First-principles data

At the r2SCAN with spin–orbit coupling level, monoclinic BaZr2F10 (C2/c) shows a VB spin splitting of 0.00 meV, a coefficient α of the SOC-induced valence-band spin splitting of 0.00 eV Å, a conduction-band spin splitting of 0.00 meV and a spin-splitting parameter α of the conduction band of 0.00 eV Å.
According to r2SCAN with spin–orbit coupling, rhombohedral Rb6GeCl8 (R-3) has a VB spin splitting of 0.00 meV, a coefficient α of the SOC-induced valence-band spin splitting of 0.00 eV Å, a conduction-band split-off energy of 0.17 eV, a conduction-band spin splitting of 0.00 meV and a spin-splitting parameter α of the conduction band of 0.00 eV Å.
At the r2SCAN with spin–orbit coupling level, tetragonal NbV3O10 (P-4m2) shows a VB spin splitting of 0.00 meV and a conduction-band spin splitting of 0.00 meV.
At the r2SCAN with spin–orbit coupling level, rhombohedral SrPtCl6 (R-3m) shows a VB spin splitting of 0.00 meV, a coefficient α of the SOC-induced valence-band spin splitting of 0.00 eV Å, a conduction-band spin splitting of 0.00 meV and a spin-splitting parameter α of the conduction band of 0.00 eV Å.
At the r2SCAN with spin–orbit coupling level, KZnGaF6 (Imma) shows a VB spin splitting of 0.00 meV, a coefficient α of the SOC-induced valence-band spin splitting of 0.00 eV Å, a conduction-band spin splitting of 0.00 meV and a spin-splitting parameter α of the conduction band of 0.00 eV Å.
According to r2SCAN with spin–orbit coupling, cubic Ba3WO6 (Fm-3m) has a VB spin splitting of 0.00 meV, a coefficient α of the SOC-induced valence-band spin splitting of 0.00 eV Å, a conduction-band spin splitting of 0.00 meV and a spin-splitting parameter α of the conduction band of 0.00 eV Å.
At the r2SCAN with spin–orbit coupling level, monoclinic MgB12H12 (Cc) shows a VB spin splitting of 0.00 meV and a conduction-band spin splitting of 0.00 meV.
At the r2SCAN with spin–orbit coupling level, rhombohedral RbCuCl2 (R-3m) shows a VB spin splitting of 0.00 meV, a coefficient α of the SOC-induced valence-band spin splitting of 0.00 eV Å, a conduction-band spin splitting of 0.00 meV and a spin-splitting parameter α of the conduction band of 0.00 eV Å.
According to r2SCAN with spin–orbit coupling, triclinic C12H18Br2N2O2 (P-1) has a VB spin splitting of 0.00 meV, a coefficient α of the SOC-induced valence-band spin splitting of 0.00 eV Å, a conduction-band spin splitting of 0.00 meV and a spin-splitting parameter α of the conduction band of 0.00 eV Å.
At the r2SCAN with spin–orbit coupling level, orthorhombic MoFe2P12 (Pbcn) shows a VB spin splitting of 0.00 meV, a coefficient α of the SOC-induced valence-band spin splitting of 0.00 eV Å, a conduction-band spin splitting of 0.00 meV and a spin-splitting parameter α of the conduction band of 0.00 eV Å.
According to r2SCAN with spin–orbit coupling, orthorhombic MgSnP14 (Pnma) has a VB spin splitting of 0.00 meV, a coefficient α of the SOC-induced valence-band spin splitting of 0.00 eV Å, a conduction-band spin splitting of 0.00 meV and a spin-splitting parameter α of the conduction band of 0.00 eV Å.
At the r2SCAN with spin–orbit coupling level, monoclinic ordered Na1.5Li0.5ThS3 (C2/m) shows a VB spin splitting of 0.00 meV, a coefficient α of the SOC-induced valence-band spin splitting of 0.00 eV Å, a conduction-band spin splitting of 0.00 meV and a spin-splitting parameter α of the conduction band of 0.00 eV Å.
According to r2SCAN with spin–orbit coupling, K5PdAuO2 (P4/mmm) has a VB spin splitting of 0.00 meV, a coefficient α of the SOC-induced valence-band spin splitting of 0.00 eV Å, a conduction-band spin splitting of 0.00 meV and a spin-splitting parameter α of the conduction band of 0.00 eV Å.
At the r2SCAN with spin–orbit coupling level, trigonal MgSnTeO6 (P-31c) shows a VB spin splitting of 0.00 meV, a coefficient α of the SOC-induced valence-band spin splitting of 0.00 eV Å, a conduction-band spin splitting of 0.00 meV and a spin-splitting parameter α of the conduction band of 0.00 eV Å.
According to r2SCAN with spin–orbit coupling, rhombohedral Zn2Ti3O8 (R-3m) has a VB spin splitting of 0.00 meV, a coefficient α of the SOC-induced valence-band spin splitting of 0.00 eV Å, a conduction-band spin splitting of 0.00 meV and a spin-splitting parameter α of the conduction band of 0.00 eV Å.
According to r2SCAN with spin–orbit coupling, triclinic Sb2S6O21 (P-1) has a VB spin splitting of 0.00 meV, a coefficient α of the SOC-induced valence-band spin splitting of 0.00 eV Å, a conduction-band spin splitting of 0.00 meV and a spin-splitting parameter α of the conduction band of 0.00 eV Å.
According to r2SCAN with spin–orbit coupling, triclinic C20H20I3N4O2Re (P-1) has a VB spin splitting of 0.00 meV, a coefficient α of the SOC-induced valence-band spin splitting of 0.00 eV Å, a conduction-band spin splitting of 0.00 meV and a spin-splitting parameter α of the conduction band of 0.00 eV Å.
At the r2SCAN with spin–orbit coupling level, monoclinic LiCaYS3 (C2/m) shows a VB spin splitting of 0.00 meV, a coefficient α of the SOC-induced valence-band spin splitting of 0.00 eV Å, a conduction-band spin splitting of 0.00 meV and a spin-splitting parameter α of the conduction band of 0.00 eV Å.
According to r2SCAN with spin–orbit coupling, monoclinic Na3ThBr7 (Cm) has a VB spin splitting of 0.00 meV, a coefficient α of the SOC-induced valence-band spin splitting of 0.06 eV Å and a conduction-band spin splitting of 8 meV.
According to r2SCAN with spin–orbit coupling, YAgTe2 (P21/c) has a VB spin splitting of 0.00 meV, a coefficient α of the SOC-induced valence-band spin splitting of 0.00 eV Å, a conduction-band spin splitting of 0.00 meV and a spin-splitting parameter α of the conduction band of 0.00 eV Å.
At the r2SCAN with spin–orbit coupling level, Rb2BaPb2S4 (C2/m) shows a VB spin splitting of 0.00 meV, a coefficient α of the SOC-induced valence-band spin splitting of 0.00 eV Å, a conduction-band spin splitting of 0.00 meV and a spin-splitting parameter α of the conduction band of 0.00 eV Å.
At the r2SCAN with spin–orbit coupling level, LaYO2I2 (P4mm) shows a VB spin splitting of 0.00 meV and a conduction-band spin splitting of 0.00 meV.
According to r2SCAN with spin–orbit coupling, monoclinic YAsO4 (P21/c) has a VB spin splitting of 0.00 meV, a coefficient α of the SOC-induced valence-band spin splitting of 0.00 eV Å, a conduction-band spin splitting of 0.00 meV and a spin-splitting parameter α of the conduction band of 0.00 eV Å.
At the r2SCAN with spin–orbit coupling level, trigonal AgCdScCl6 (P-31c) shows a VB spin splitting of 0.00 meV, a coefficient α of the SOC-induced valence-band spin splitting of 0.00 eV Å, a conduction-band spin splitting of 0.00 meV and a spin-splitting parameter α of the conduction band of 0.00 eV Å.
At the r2SCAN with spin–orbit coupling level, rhombohedral Mg2ScTaO6 (R3) shows a VB spin splitting of 42 meV and a conduction-band spin splitting of 120 meV.
At the r2SCAN with spin–orbit coupling level, monoclinic MgN2I2 (C2/m) shows a VB spin splitting of 0.00 meV, a coefficient α of the SOC-induced valence-band spin splitting of 0.00 eV Å, a conduction-band spin splitting of 0.00 meV and a spin-splitting parameter α of the conduction band of 0.00 eV Å.
According to r2SCAN with spin–orbit coupling, monoclinic Tl5AcS4 (C2/m) has a VB spin splitting of 0.00 meV, a coefficient α of the SOC-induced valence-band spin splitting of 0.00 eV Å, a conduction-band spin splitting of 0.00 meV and a spin-splitting parameter α of the conduction band of 0.00 eV Å.
According to r2SCAN with spin–orbit coupling, orthorhombic BaO2 (Pnma) has a VB spin splitting of 0.00 meV, a coefficient α of the SOC-induced valence-band spin splitting of 0.00 eV Å, a conduction-band spin splitting of 0.00 meV and a spin-splitting parameter α of the conduction band of 0.00 eV Å.
According to r2SCAN with spin–orbit coupling, C7H15NaO7Te (P21) has a VB spin splitting of 0.00 meV and a conduction-band spin splitting of 0.00 meV.
At the r2SCAN with spin–orbit coupling level, TiS2I2 (C2/m) shows a VB spin splitting of 0.00 meV, a coefficient α of the SOC-induced valence-band spin splitting of 0.00 eV Å, a conduction-band spin splitting of 0.00 meV and a spin-splitting parameter α of the conduction band of 0.00 eV Å.
According to r2SCAN with spin–orbit coupling, CsNa2CuS2 (I4/mmm) has a VB spin splitting of 0.00 meV, a coefficient α of the SOC-induced valence-band spin splitting of 0.00 eV Å, a conduction-band spin splitting of 0.00 meV and a spin-splitting parameter α of the conduction band of 0.00 eV Å.
According to r2SCAN with spin–orbit coupling, monoclinic Bi2PdZrO6 (C2) has a VB spin splitting of 5 meV, a coefficient α of the SOC-induced valence-band spin splitting of 0.08 eV Å and a conduction-band spin splitting of 64 meV.